Calculated properties

a-Si:H supercell of composition H<sub>12</sub>Si<sub>108</sub> (hydrogen atomic fraction 10%), reaction Si-H + H2S → Si-SH + H2 of one molecule with one Si-H bond, at one 1.49 Å bond picked as typical, with the attacked Si bonded to 1 H and 3 Si, and the leaving H to 1 Si, at the transition state by r2SCAN+rVV10 (remark: a learned potential made the glass; other bonds change too) => ν<sub>imag</sub> (rest of the glass frozen) 446 1/cm, separation between the Si under attack and the departing H 1.81 Å, distance between the attacked Si and the S of the molecule 2.94 Å, distance of the transferred hydrogen atom from the molecule's sulfur atom 2.03 Å, d(H_leaving–H_transferred) 0.84 Å